Calculated properties

DFT-r2SCAN predicts that triclinic Zr₂₃S₃₂ [P1] has a cell volume per atom of 20.3 Å^3/atom.

r2SCAN+rVV10 gives the (101) tetragonal Ti₂CuIn surface [P4/mmm] a specific surface energy of 1.78 J m⁻².

DFT-r2SCAN gives the (310) Cr3Si-type Mo₃Al surface a specific surface energy of 3.09 J m⁻².

DFT-r2SCAN gives Cu7GaAl4 [P-1] (remark: 31% if the elements aren't told apart) a largest {hkl} Wulff area fraction of 24 %.

DFT-r2SCAN predicts that the (112) scheelite-type KTcO₄ surface has a specific surface energy of 0.21 J m⁻².

DFT-r2SCAN gives Cu13Si2 [P-1] a bulk modulus B0 of 163 GPa.

DFT-r2SCAN gives wurtzite ZnS an ε∞ (r2SCAN) of 5.38. As measured, ZnS (zincblende, F-43m) has an electronic permittivity of 5.

r2SCAN+rVV10 gives monoclinic CuAlP₂S₆ [C2] a cell volume per atom of 19.2 Å^3/atom.

DFT-PBEsol predicts that TiV2 [I4/mmm] has a cell volume per atom of 14.2 Å^3/atom.

DFT-r2SCAN gives orthorhombic Zr₃₁CdGa₁₆ [Fmm2] a net spin moment of 0.00 μB per atom.

r2SCAN+D4 predicts that Ho3AlC3 [P3m1] has an exfoliation energy per unit area of 58.6 meV Å⁻² and an exfoliation energy without dispersion correction of 45.98 meV Å⁻².

DFT-r2SCAN gives Zr31SiN32 [Pm-3m] a cell volume per atom of 12.0 Å^3/atom.